Simulation summary

amorphous InGaZnO4, O atom (bonded to 2 In and 1 Zn; 3.22 Å from the defect) at an O vacancy holding one H (charge +1; as H on metal; the missing O was bonded to 2 In, 1 Ga and 1 Zn; nearest metals Ga at 1.7 Å, In at 2.4 Å, Zn at 2.6 Å, In at 2.8 Å and Zn at 3.2 Å)
functional: DFT (r2SCAN)
remark: such values missed their lab check; a learned potential made the glass
C_Q (e²qQ/h) of ¹⁷O: 5.82 MHz
EFG asymmetry parameter η: 0.39